| compound | space group | measured | method | result |
|---|---|---|---|---|
| AgBiTi2O6 | Cm | - | r2SCAN | density 7.02 g/cm³; energy above competing phases 40 meV/atom; cohesive energy 5.48 eV/atom |
| intermetallic LiGa | No. 221 | - | r2SCAN | density 4.27 g/cm³; cohesive energy 2.47 eV/atom; states at Fermi level 0.26 per eV per atom |
| platinum bromide PtBr2 | No. 58 | PtBr2 (phase not stated): density = 6.65 g/cm³ (298 K) | rev-vdW-DF2 | density 7.37 g/cm³; energy above competing phases 78 meV/atom |
| intermetallic NaSrSn2 | No. 63 | - | r2SCAN | density 4.58 g/cm³; cohesive energy 2.72 eV/atom; states at Fermi level 0.319 per eV per atom |
| pseudowollastonite (CaSiO3) | No. 15 | CaSiO3 (phase not stated): density = 2.92 g/cm³ (given as specific gravity) | r2SCAN | density 2.92 g/cm³; energy above competing phases 17 meV/atom; cohesive energy 6.31 eV/atom |
| LiInGe2Se4 | C2/m | - | r2SCAN+rVV10 | density 5.47 g/cm³; energy above competing phases 77 meV/atom; cohesive energy 3.46 eV/atom |
| Li4RhH4 | I4/m | density = 2.707 g/cm³ (tetragonal, single crystal, single-crystal X-ray diffraction) | r2SCAN | density 2.81 g/cm³; energy above competing phases -18 meV/atom; cohesive energy 2.80 eV/atom; states at Fermi level 0.13 per eV per atom |
| Zn2GaSbN4 | No. 33 | - | r2SCAN | density 6.31 g/cm³; energy above competing phases 29 meV/atom; cohesive energy 3.60 eV/atom |
| potassium lithium nickel fluoride KLiNiF6 | No. 216 | - | r2SCAN+U | density 3.18 g/cm³ |
| Y2SnSbTe2 | No. 115 | - | r2SCAN | density 6.60 g/cm³; energy above competing phases 61 meV/atom; cohesive energy 4.30 eV/atom; states at Fermi level 0.33 per eV per atom |
| intermetallic SrAg2Tl | No. 51 | - | r2SCAN | density 8.26 g/cm³; energy above competing phases 23 meV/atom; cohesive energy 2.68 eV/atom; states at Fermi level 0.40 per eV per atom |
| yttrium gallium carbide YGaC | No. 63 | - | r2SCAN | density 5.90 g/cm³; energy above competing phases 147 meV/atom; cohesive energy 5.30 eV/atom; states at Fermi level 0.14 per eV per atom |
| PdPtSeBr2 | No. 44 | - | r2SCAN+rVV10 | density 7.38 g/cm³; energy above competing phases 34 meV/atom; cohesive energy 3.61 eV/atom |
| NaZnCrO4(OH) | No. 19 | - | r2SCAN+rVV10 | density 3.67 g/cm³; energy above competing phases -24 meV/atom; cohesive energy 4.38 eV/atom |
| barium hydride BaH2 | No. 129 | BaH2 (Pnma): density = 4.21 g/cm³ (298 K) | r2SCAN+rVV10 | density 4.19 g/cm³; energy above competing phases 24 meV/atom; cohesive energy 2.94 eV/atom |
| barium hafnium tin oxide Ba4HfSn3O12 | No. 229 | - | r2SCAN | density 7.46 g/cm³; energy above competing phases -1 meV/atom; cohesive energy 5.69 eV/atom |